When TlRbGe2Te3 (P213, no. 198) is calculated with r2SCAN+rVV10, the volume per atom is 34.7 Å^3/atom.